First-principles data

We ran r2SCAN with spin–orbit coupling on Cu2O3 (space group Fdd2) (remark: The undoped crystal's own electrons and holes change the coefficient by 10 μV/K or more up to 10¹⁸ per cm³ at 300 K, up to 10²⁰ at 600 K and up to 10²¹ at 900 K, and the second set's often at heavier doping and lower temperature too. Those values, of which some even have their sign reversed, hang on the gap, and on giving electrons and holes the same relaxation time. r2SCAN usually makes a gap too narrow. HSE06 gives these bands a gap of 1.52 eV; The holes are so heavy that they may hop rather than move in bands, which the calculation assumes) and found that its undoped conductivity over relaxation time (300 K) is 0.0048 ×10¹⁸ per Ω m s, its undoped conductivity over relaxation time (600 K) is 0.63 ×10¹⁸ per Ω m s and its undoped conductivity over relaxation time (900 K) is 3.5 ×10¹⁸ per Ω m s.
We ran r2SCAN+U on FeSO4·2H2O (space group Pccn) (remark: has imaginary modes; without LO-TO splitting) and found that its highest zone-center phonon frequency is 3769 cm⁻¹.
We ran r2SCAN and r2SCAN+rVV10 on defect chalcopyrite CdIn2Te4 (space group I-4) and found that its largest Pockels coefficient is 6.99 pm/V, its largest n3r is 172 pm/V and its largest n3r over the permittivity along the field is 15.0 pm/V.
When Al3O3N (space group R-3m) is calculated with DFT (r2SCAN), the formation energy is -2.77 eV per atom.
When electrons in SrPdTeO6 (space group P312) is calculated with r2SCAN with spin–orbit coupling, the Seebeck coefficient at 900 K (doping 1e+18 per cm³) is -811 μV/K, the Seebeck coefficient at 900 K (doping 1e+19 per cm³) is -613 μV/K, the Seebeck coefficient at 900 K (doping 1e+20 per cm³) is -415 μV/K and the Seebeck coefficient at 900 K (doping 1e+21 per cm³) is -217 μV/K.
When GaAs (space group P42/mnm) (T = 600 K) is calculated with r2SCAN+rVV10, the median free path (heat carriers) is 45 nm, the median speed (heat carriers) is 2.5 km/s and the median lifetime (heat carriers) is 16 ps.
When PrCrGe3 (space group P63/mmc) is calculated with DFT (r2SCAN) (remark: without LO-TO splitting), the highest zone-center phonon frequency is 283 cm⁻¹.
We ran DFT (r2SCAN) on ordered RuAs1.5P0.5 (space group Pm) (remark: signs depend on the cell's orientation) and found that its piezoelectric stress coefficient (e31) is -0.08 C/m², its piezoelectric stress coefficient (e32) is -0.08 C/m², its piezoelectric stress coefficient (e33) is 0.09 C/m² and its piezoelectric stress coefficient (e35) is 0.04 C/m².